DFT results

[r2SCAN meta-GGA] Ni8Ir2Ga (C2/m): 4p-projected electron count per Ga site in the occupied bands = 2.7, occupied Ga 4p band center relative to the Fermi level = -4.34 eV
[r2SCAN meta-GGA] Sr3PaO6 (R-3): 6d-projected electron count per Pa site in the occupied bands = 1.7, occupied Pa 6d band center relative to the Fermi level = -2.56 eV, 5f-projected electron count per Pa site in the occupied bands = 1.6, occupied Pa 5f band center relative to the Fermi level = -1.42 eV, 2p-projected electron count per O site in the occupied bands = 4.9, occupied O 2p band center relative to the Fermi level = -1.52 eV